First-principles data

Compound, Symmetry, System, Method, Remark, Surface energy [J/m2]
Au5In2, C2/c, "(100) surface, t_film = 13.1 Å", HSE06, doubtful: it includes the strain energy of another functional's geometry, 0.82